Calculated properties

With DD-PBE0, we obtain for oxygen vacancy in 5:1:6 amorphous In-Ga-Zn oxide (In:Ga:Zn cation ratio) (electron chemical potential at the CBM, 27 sampled sites that can bind excess electrons) (remark: a learned potential made the glass; not checked against measurements) a percentage of sites favoring the 0 charge state energetically of 70 % and a percentage of sites favoring the +2 charge state energetically of 30 %.
Calculations on an unsupported (0001) film with a thickness of 1.11 nm, made of molybdenum phosphide (P-6m2, no. 187) (7 atomic layers thick, Mo-terminated top and bottom, top side covered with 5.5 ordered O adatoms per nm²) with DFT (r2SCAN) yield a relaxed interlayer spacing d_1,2 (layers numbered from the top) of 1.488 Å, a relaxed interlayer spacing d_2,3 (layers numbered from the top) of 1.653 Å and a relaxed interlayer spacing d_3,4 (layers numbered from the top) of 1.599 Å.